DFT results

| Crystal | System | Method | Remark | Ionization potential (IP) [eV] |
|---|---|---|---|---|
| Zr2SnPtS8 | 2D form | revPBE | - | 6.3 |
| ordered Sn0.5Ge0.5Te | 2D form | rev-vdW-DF2 | - | 4.7 |
| GeSSe | 2D form | PBE | - | 5.4 |
| In6TeSSe4 | 2D form, +3.2% uniaxial strain in its plane, at right angles to a shortest lattice vector, other dimensions held | PBEsol | doubtful | 5.6 |
| chromium silicon telluride | 2D form, +3% biaxial strain in its plane | HSE06 | - | 5.7 |
| arsenic | 2D form | MS2 | doubtful: it relaxed to a cell whose proportions differ from the given one's by over 8% | 4.8 |
| WSeTe | sheet, +0.5% uniaxial strain along a shortest lattice vector | HSE06@PBE | - | 4.9 |
| BiSbSe3 | 2D form, +4.8% biaxial strain in its plane | HSE03 | doubtful | 6.2 |
| tungsten disulfide | 2D form, -0.75% biaxial strain in its plane | r²SCAN | - | 5.9 |
| Ga3Se2S | 2D form | r²SCAN | - | 6.2 |
| copper(I) iodide | 2D form, +3% uniaxial strain in its plane, at right angles to a shortest lattice vector, other dimensions held | HSEsol | - | 5.8 |
| GST124 | 2D form, +2% uniaxial strain along a shortest lattice vector | HSE06 | doubtful: the step to a band edge, which was taken from another method's bands, may not hold here | 4.8 |
| HfSSe | 2D form, +0.8% biaxial strain in its plane | PBEsol | - | 5.8 |
| antimony telluride | 2D form, +3% biaxial strain in its plane | PBEsol | - | 5.1 |
| HfTiSiGeTe8 | sheet | HSE06 | doubtful | 5.1 |
| CrI3 | sheet | LDA | - | 5.8 |